First-principles data

- hexagonal Sr<sub>2</sub>AgAuBi<sub>2</sub> (P-6m2): r2SCAN+rVV10 interband ε2 (0.5 eV) 6.4, interband ε2 (0.75 eV) 10, interband ε2 (1 eV) 9.8, interband ε2 (1.25 eV) 7.7, interband ε2 (1.5 eV) 7.2, interband ε2 (2 eV) 27